First-principles data

CrW₂CN₂ (Amm2)
functional: PBEsol
average volume per atom: 9 Å³ per atom

LaYAl₂O₆ (P4/mmm)
functional: PBEsol
E_form: -3.4 eV atom⁻¹

Ge₂Ga₂Te₅ (R3m)
functional: rev-vdW-DF2
average volume per atom: 27 Å³ per atom

VNb₂CN₂ (P3m1)
functional: r2SCAN
density of states within about 0.2 eV of the Fermi energy: 0.543 states/eV per atom

MgGe₃Cd₂O₆ (P4mm), under 3 GPa pressure
functional: rev-vdW-DF2
lattice parameter a: 3.872 angstrom
lattice parameter c: 10.99 angstrom
calculated density: 5.674 g/cm3
mean nearest-neighbour distance: 2.116 angstrom
mean distance between the germanium site and the 4 closest atoms: 2.148 angstrom

GaAl₃AsSb₃ (Cm), +2% biaxial strain in (100), no Poisson relaxation
functional: PBEsol
remark: doubtful: the gap is so narrow that the bands may be inverted
m_h* (harmonic average over directions): 0.084 m₀

Cd₂HgZn₃Te₆ (P3m1), P3m1-type order, 20% pairs of dissimilar atoms
functional: PBEsol
average volume per atom: 31 Å³ per atom

Ba2YNbO6 (Fm-3m)
functional: PBEsol
remark: doubtful
effective mass of electrons: 0.65 m₀

AlGaB₂N₄ (P4̄2m)
functional: MACE-MPA-0 (machine-learned potential)
K_0: 230 GPa

Fe₂GaO₄ (Imma), biaxially strained by +1% in the (100) plane
functional: PBEsol
net spin moment: 0.1 μB per atom
measured: unstrained Fe2GaO4 (spinel, Fd-3m): saturation moment per atom = 0.667 μB (slowly cooled)

half-Heusler ScAuSn
functional: SCAN
calculated direct gap E_g,dir: 1.563 eV

ZrMoN₂ (Pmm2)
functional: PBEsol
average volume per atom: 11 Å³ per atom

VPtTe4 (P2/m)
functional: PBEsol
density of states within about 0.2 eV of the Fermi energy: 0.597 states/eV per atom
spin polarization near the Fermi level: 47.32 %
largest local magnetic moment (spin contribution): 1.564 μB

YSc4InN6 (Cm), -4.5% uniaxial strain along [010]
functional: r2SCAN
average volume per atom: 12 Å³ per atom

Li₆CdCl₈ (Fm3̄m)
functional: MACE-MPA-0 (machine-learned potential)
minimum optical phonon frequency ω_min at the Γ point (imaginary modes negative): 72.03 1/cm

TaWMoS₆ (P3m1), biaxially strained by -0.75% in the (0001) plane
functional: r2SCAN+D3(BJ)
ε_⊥ (normal to the (0001) plane): 0.319 %

cubic CsCdCl3 (Pm-3m)
functional: RPBE
Voigt–Reuss–Hill shear modulus: 11.64 GPa
E_VRH: 29.98 GPa
elastic stiffness c11: 39.14 GPa
elastic stiffness c12: 15.70 GPa
elastic stiffness c44: 11.59 GPa

HfPbO₄ (P4̄m2), fixed HfZrO₄ cell
functional: GW (G₀W₀@PBE)
calculated direct gap E_g,dir: 1.365 eV

ZrMoS₄ (P6̄m2), +1.6% strain along the [0001] axis, no transverse cell relaxation
functional: GFN1-xTB (tight binding)
remark: doubtful: it relaxed to a cell whose proportions differ from the given one's by over 8%
calculated direct gap E_g,dir: 0.835 eV

NbZrCN (P4/mmm)
functional: AM05
average volume per atom: 11 Å³ per atom

alpha-HAlO₂
functional: revPBE
remark: doubtful: it includes the strain energy of another functional's geometry
E_form: -2.1 eV atom⁻¹
measured: formation enthalpy = -2004.1 kJ/mol for Al2O2(OH)2 (diaspore, 298 K)

AlGa3N4 (P3m1), -2.25% uniaxial strain along [11-20]
functional: r2SCAN
m_h* (harmonic average over directions): 0.553 m₀
E(ε) − E(0): 5.661 meV/atom
longitudinal stress in uniaxial tension (+) or compression (−): -7.369 GPa

AlB2-type holmium diboride, biaxially strained by -1% in the (0001) plane
functional: PBE
ε_⊥ (normal to the (0001) plane): 0.421 %

TiTa₂NbN₄ (P2/m)
functional: PBEsol
average volume per atom: 10 Å³ per atom